{"formula": "Y6RhZn5", "sg": "C2/m", "case": "Ga substituting for Zn (next to 8 Y and 6 Zn), 1 in 15", "xc": "hybrid DFT (HSE06)", "mean density of states in a window of roughly ±0.4 eV centred on E_F [states/eV per atom]": 0.511}